Computed values

We ran PBEsol ΔSCF on r2SCAN+rVV10 geometries on a C atom (in C4F3; bonded to F and C, and to O of the surface; C-F 1.33 Å, C-C 1.46 Å, C-surface O 1.21 Å) of reacted hexafluorobutadiene (split into 3 × F (on La) and C4F3 (on La and O)) on bare hexagonal La2O3(0001) (coverage 0.83 per nm²) (remark: not checked against measurements; other products may be lower; a little less sure, as it converged slowly) and found that its ΔBE(C 1s) vs. C bonded to 2 F and C in C4F6(g) is -1.93 eV.
When solid Cr(thd)2(bipy) (molecular crystal, space group Pbcn, 4 formula units per primitive cell) is calculated with r2SCAN-D4//rev-vdW-DF2 (remark: the same calculation in rev-vdW-DF2 missed its lab check on differences between like compounds), the energy of sublimation in the static-lattice approximation is 152.7 kJ mol⁻¹, the ΔH_subl at 298 K (est., static energy less 2RT) is 147.7 kJ mol⁻¹ and the D4 term of the sublimation energy excluding zero-point and thermal effects is 117.0 kJ mol⁻¹.